Computed values

amorphous indium-zinc oxide (1:2 In:Zn), O atom (bonded to 4 In; 2.68 Å from the defect) at an O vacancy holding one H (charge -1; as H on metal; the missing O was bonded to 1 In and 2 Zn; nearest metals Zn at 1.8 Å, Zn at 2.0 Å, In at 2.2 Å, In at 3.2 Å and Zn at 3.3 Å) by HSE06 on r2SCAN geometries (remark: such values missed their lab check; a learned potential made the glass; it may ionize in a larger cell; metals trap two of the electrons, and in HSE06 such forms are almost never as stable as charge +1; the sign means little, as η is near 1) => electric quadrupole coupling constant C_Q of the O-17 nucleus 2.48 MHz
gaseous Nb(OH)4, name: tetrahydroxoniobium by CCSD(T)//ωB97X-D3(BJ) (remark: not checked against measurements) => vertical ionization energy 6.89 eV, adiabatic IE 5.75 eV, adiabatic electron affinity EA_ad 0.61 eV, vertical photodetachment energy of the anion 1.33 eV
unsupported slab model of β-Ga2O3(010) built from 10 cation layers of the C2/m crystal, indices based on a 12.2 × 3.0 × 5.8 Å unit cell, -2% in-plane biaxial strain, no adsorbates by r2SCAN+rVV10 (remark: not checked against measurements) => average bond length of 2-fold coordinated surface O 1.78 Å, Bader partial charge averaged over surface oxygen atoms bridging 2 cations -1.22 e, average bond length of 3-fold coordinated surface O 1.92 Å, Bader partial charge averaged over surface oxygen atoms bridging 3 cations -1.26 e
amorphous In2O3, In atom (neighbours O at 2.13, 2.15, 2.18, 2.18 and 2.36 Å; H at 1.94 Å; nearest metal In at 3.28 Å; 1.94 Å from the defect) at an O vacancy holding one H (charge +1; as H on metal; the missing O was bonded to 4 In; nearest metals In at 2.0 Å, In at 2.1 Å, In at 2.4 Å, In at 2.4 Å and In at 3.7 Å) by HSE06 ΔSCF on r2SCAN geometries (remark: not checked against measurements; a learned potential made the glass; without the cell's charged background, about 0.2 eV higher per unit of positive charge) => In 3d chemical shift in binding energy, referenced to the average of all In sites in the defect-free film 0.15 eV
CHNH* → HCN* + H* on Ru(10-11) by optB88-vdW//rev-vdW-DF2 (remark: not checked against measurements) => ΔEr (each adsorbed species calculated separately) 0.04 eV
bare Mo(110), reaction BuPO3H2 → C4H10O3P* + H* (by C-H scission; BuPO3H2 = butylphosphonic acid), 1.12 nm² cell by rev-vdW-DF2//r2SCAN+rVV10 (remark: r2SCAN+rVV10 missed its lab check on barriers) => ΔE‡ (from the adsorbed state) 0.73 eV, apparent activation energy relative to the separated reactants -1.02 eV
zinc blende AlP, antimony-for-phosphorus substitution (SbP), neutral charge state, defect density 1×10²⁰ cm⁻³ by r2SCAN + T-matrix and Boltzmann transport (remark: this method missed its lab check) => average mass-only phonon-defect scattering rate at 1 THz 0.45 ns⁻¹, average mass-only phonon-defect scattering rate at 1.5 THz 3.3 ns⁻¹, average mass-only phonon-defect scattering rate at 2 THz 19 ns⁻¹, average mass-only phonon-defect scattering rate at 3 THz 220 ns⁻¹, average mass-only phonon-defect scattering rate at 4 THz 76 ns⁻¹, average mass-only phonon-defect scattering rate at 6 THz 52 ns⁻¹
C-on-O substitutional defect near the amorphous Al2O3/amorphous InGaZnO4 heterointerface, d_int = 6.3 Å (in a-InGaZnO4, from interface #2) by HSE06 (remark: one site in one model; shallow levels aren't counted; includes a wider rearrangement of the stack) => q for E_VBM ≤ EF ≤ E_CBM in a-InGaZnO4 4 e
amorphous indium-gallium oxide (3:1 In:Ga), O atom (bonded to 3 In and 1 Ga at 1.85 to 2.62 Å), defect-free quenched configuration #3 by LAK on r2SCAN geometries (remark: such values missed their lab check; a learned potential made the glass) => electric quadrupole coupling constant C_Q of the O-17 nucleus 4.53 MHz
(30-34) twinning boundary in the WC-type phase of MoP by PBEsol + Landauer transport (remark: the same calculation in r2SCAN missed its lab check on pure metals' clean boundaries) => AR 2.12 fΩ m², R̄ 60.5 %, ballistic Landauer conductance per unit area 0.2847 ×10¹⁵ S/m²
regular O atom near the a-SiO2/a-InGaZnO4 interface, 3.0 Å into the amorphous SiO2 from interface 2, total charge +1, reaction: O-H → H on another O, sought towards the channel's middle by r2SCAN (remark: one path at one site in one model; not checked against measurements) => forward reaction barrier 0.12 eV, reverse activation energy 0.29 eV, energy of the final state relative to the initial state -0.18 eV
baddeleyite-type HfO2, strontium–nitrogen complex (SrHf–NO), charge +2, at a 3-fold site of O, C1 symmetry, local vibrational mode: the 2nd highest of 2 by RPBE at r2SCAN's lattice (remark: its lab check passed, but had no case like this) => harmonic vibrational frequency (96-site supercell, single k-point) 822 1/cm
gas-phase reaction Al(dmap)I2 → Al(CH3)I2 + CH3N(CH3)CH2CHO, dmap: 1-dimethylamino-2-propoxide by PBE0-D3(BJ) (remark: not checked against measurements) => molar enthalpy of reaction at 298 K 297.3 kJ/mol, reaction entropy change, ΔSr, at 298 K and 1 bar 235 J/(mol K)
cation-anion co-doped bulk Al0.67Sc0.33N in the graphite-like hexagonal phase (sheets held planar, Be replacing 2.08% of cations and O replacing 2.08% of anions), fully relaxed, single Al31Sc16BeN47O SQS by HSE06 on r2SCAN+rVV10 geometries (remark: not checked against measurements) => valence band edge relative to the wurtzite VBM, with levels aligned at the anions 1.29 eV, ΔCBM vs. wurtzite, anion alignment -0.54 eV
amorphous Al2O3 with 7.2 F per nm², surface F atom (bonded to Al, and to Hf of the adsorbate; 0.2 Å below the adsorbate-free surface's top heavy atom) beside intact adsorbed HfCl4, coverage 0.90 per nm² by r2SCAN ΔSCF on r2SCAN+rVV10 geometries (remark: its lab check passed, but had no case like this; one small patch, and a learned potential made the glass; the surface is metastable, as it has a lower form; at best metastable, as a reacted form is lower) => F 1s binding energy (referenced to the vacuum level of the adsorbate-free surface, calibrated to one measured line) 692.62 eV
Pca2₁ Hf0.5Zr0.5O2 with Y on 12.5% and Ta on 12.5% of the cation sites, no applied stress, one quasirandom Hf12Zr12Y4Ta4O64 supercell, single-domain homogeneous reversal, Pbcm-mediated, O crossing from one side of the cation planes to the other by PBEsol (remark: not checked against measurements) => ferroelectric switching energy barrier 138.5 meV per formula unit, ΔE between final and initial polarization states, E_final − E_initial, with dopants kept on their original sites 0.0 meV per formula unit, spontaneous polarisation along c, taken as half the switched charge 67.3 μC/cm²
Al0.67Sc0.33N in the flat-layer P6_3/mmc-type hexagonal structure (planarity imposed), with Ca on 4.17% and Si on 4.17% of cation sites, fully relaxed, single Al28Sc16Si2Ca2N48 SQS by HSE06 on r2SCAN+rVV10 geometries (remark: not checked against measurements) => relative energy with respect to the wurtzite phase 84.7 meV per formula unit
Si3Ti5 in P63/mcm, silicon interstitial (Si(i)) by RPBE (remark: not checked against measurements; uses lower magnetic states in which it wasn't relaxed) => effective energy of formation of the defect at 300 °C, stoichiometric crystal 1.46 eV
zinc-blende InP in F-43m, W on In's site by r2SCAN+rVV10 (remark: the spin is unsure) => number of singly occupied orbitals in the +2 charge state 1, number of singly occupied orbitals in the +1 charge state 2, local magnetic moment on the W atom in charge state +2, within its PAW sphere 0.76 μ_B, local magnetic moment on the W atom in charge state +1, within its PAW sphere 1.42 μ_B
the reaction Al(CH3)3* → Al(CH3)2* + CH3* on Al-terminated γ-TiAl(110) by optB88-vdW//rev-vdW-DF2 (remark: this method puts whole depositions too far uphill) => ΔEr (each adsorbed species calculated separately) 0.07 eV
a single Pt adatom on two layers of pseudomorphic Ru on Pt(111) by PBEsol (remark: not checked against measurements; the added element's arrangement is assumed) => activation energy for adatom hopping along the easiest direction 0.470 eV
AlN, silicon-for-aluminum substitution (SiAl), charge 0, spin 1/2, about Cs symmetry, nucleus: Al with 4 N at 1.88 to 1.91 Å, 5.22 Å from the atom with the most spin, mean of 2 alike by r2SCAN on HSE06 geometries (remark: this charge is never the stable one; the isotropic part lacks core polarization) => isotropic hyperfine parameter a for ²⁷Al 34.4 MHz, ²⁷Al dipolar hyperfine coupling b (A∥ = a_iso + 2b) 1.07 MHz
NiSi2 in Fm-3m, free-standing 0.62 nm thick (111) film, 6 atomic layers, both faces Si-terminated and cut 0.78 Å above the next Ni layer, with 8 H atoms/nm² adsorbed in an ordered layer on the top face, 300 K, current along [10-1] by r2SCAN (remark: not checked against measurements; magnetic here, unlike the bulk, perhaps spuriously) => G_ball/W 4.19 G₀/nm, ballistic conductance per unit cross-sectional area 0.522 ×10¹⁵ S/m², ballistic conductance per unit area normalised by its bulk value 0.948, bulk-normalized conductivity (CRTA, same τ as bulk) 0.906, G↑/(G↑ + G↓) in the ballistic limit (↑ = majority spin) 37 %
underdense amorphous InGaZnO4 of density 5.53 g/cm³, O atom (bonded to 1 In, 1 Ga and 1 Zn; 3.28 Å from the defect) at an O vacancy holding one H (charge +1; as H on metal; the missing O was bonded to 3 In and 1 Ga; nearest metals Ga at 1.9 Å, In at 2.3 Å, In at 2.4 Å, In at 2.5 Å and In at 3.0 Å) by r2SCAN (remark: not checked against measurements; a learned potential made the glass; without the cell's charged background, about 0.2 eV higher per unit of positive charge; with the core hole its sign may differ) => initial-state ΔBE(O 1s) vs. the O mean in the defect-free film -0.26 eV, initial-state chemical shift of the O 1s XPS binding energy from the same atom's defect-free value 0.16 eV
clean p(2×2)-reconstructed Si(100) surface with asymmetric dimers, reaction GeH4 → GeH3* + H*, 1.18 nm² periodic slab model by rev-vdW-DF2//r2SCAN+rVV10 (remark: r2SCAN+rVV10 missed its lab check on barriers; a lower path may exist) => ΔE‡ (from the adsorbed state) 0.37 eV, apparent activation energy relative to the separated reactants -0.06 eV
HCl(ads) on β-Si3N4(10-10), surface termination 4.5 NH2/nm² + 4.5 NH/nm², intact molecule, surface coverage 0.76 nm^-2 by r2SCAN+rVV10 (remark: not checked against measurements; at best metastable, as a reacted form is lower in r2SCAN+rVV10) => electronic adsorption energy ΔE_ads, exothermic negative -0.21 eV
bare NiSi(010), in the setting Pnma, whose b is the shortest axis, C atom (bonded to 2 H, C and Al, and to Ni of the surface) of intact adsorbed AlEt3, coverage 0.89 per nm² by r2SCAN on r2SCAN+rVV10 geometries (remark: the thin slab distorts; the surface is metastable, as it has a lower form; at best metastable, as a reacted form is lower) => C Bader charge (ground state) -0.48 e, final-state Bader charge of C, including the core-hole charge -1.23 e, adsorbate's uptake of Bader electrons in response to core ionisation (overstates the charge transfer) 0.55
α-cristobalite SiO2(101) with 4.9 single silanols per nm², N atom (in C10H29N4Ta; bonded to 2 C and Ta) of reacted Ta(NtBu)(NMe2)3 (turned into C10H29N4Ta (with H2 from the slab, on O)), coverage 0.61 per nm² by r2SCAN ΔSCF on r2SCAN+rVV10 geometries (remark: its lab check passed, but had no case like this; other products may be lower) => N 1s binding energy (referenced to the vacuum level of the adsorbate-free surface, calibrated to one measured line) 403.99 eV
F dopant at the O site of amorphous In-Ga-O with cation ratio In:Ga = 1:5, O site with bonds to Ga (1.84, 1.87 Å) and In (2.09 Å) before defect formation, εF at the CBM, μ = ½E(F2) and ½E(O2) by DD-PBE0 (remark: a learned potential made the glass; not checked against measurements; one site in one model; includes a lasting rearrangement of the glass) => formation energy of the defect in the +1 charge state 0.13 eV
methyl-terminated OSG (SiCOH) with Me/Si ≈ 0.67 (Si27C18O45H54 cell), reaction Si-CH3 + H2 → Si-H + CH4 of one molecule with one Si-CH3 bond, one reaction site chosen for a low transition state (1.84 Å bond, attacked Si with 3 O and 1 C nearest neighbors, leaving C with 3 H and 1 Si at 110°, 111° and 112° to the bond), evaluated in the pre-reaction complex by r2SCAN+rVV10 (remark: the glass is a bond-switching model) => Bader charge on Si at the site of attack 3.15 e, QTAIM charge of the leaving C atom -0.77 e, net Bader charge on the reacting molecule's attacking H -0.01 e, AIM charge on the hydrogen atom being transferred 0.01 e
Ta at the Σ5 (210)[001] symmetric tilt grain boundary in fcc Rh, one solute atom per 0.81 nm² by r2SCAN (remark: only its sign was checked against measurements; the host has moments that may be an artifact) => change in ideal work of separation per segregant atom, Rice-Wang thermodynamic model, segregant at its most favourable site on either fracture surface (negative if embrittling) -0.21 eV, ΔW_sep per unit area with the solute on its preferred fracture surface, at the most stable site -0.04 J m-2
SiH2Br(ads) → SiH2(ads) + Br(ads) on Si-terminated C54-phase TiSi2(111) by RPBE//rev-vdW-DF2 (remark: not checked against measurements) => ΔEr (each adsorbed species calculated separately) -0.03 eV